DFT results

reaction Ru(dmbd)(CO)3* → Ru(CO)3* + dmbd* on Ru(0001) precovered with 1.3 dmbd per nm², 1.59 nm² cell, dmbd: 2,3-dimethylbutadiene
functional: r²SCAN+rVV10//rev-vdW-DF2
remark: the same calculation in rev-vdW-DF2 missed its lab check on clean surfaces' barriers; a lower path may have been missed; only an estimate, as no saddle converged
transition-state energy referenced to the vapor-phase reactant: -2.87 eV

*Al(CH₃)I₂ → *Al(CH₃)I + *I over Mo(110)
functional: RPBE//rev-vdW-DF2
remark: the path may not begin at the reactant's pose
transition-state energy referenced to the vapor-phase reactant: -0.01 eV

reaction Rh(C2H4)2(acac)* → Rh(CH3C(O)CHC(CH2)O)(C2H4)2* + H* on Rh(111) precovered with 23.5 B per nm², 1.57 nm² cell, acac: acetylacetonate
functional: optB88-vdW//rev-vdW-DF2
remark: the same calculation in rev-vdW-DF2 missed its lab check on clean surfaces' barriers; the layer has a lower arrangement that the search missed; the search may have missed a lower arrangement of the layer
transition-state energy referenced to the vapor-phase reactant: -0.74 eV

O-O bond scission in adsorbed O₂ to give 2 O* on Ir(111) precovered by 5.8 O nm⁻², supercell area of 1.03 nm²
functional: rev-vdW-DF2
remark: this method missed its lab check on clean surfaces' barriers; any barrier to entering the layer is left out
transition-state energy referenced to the vapor-phase reactant: -1.15 eV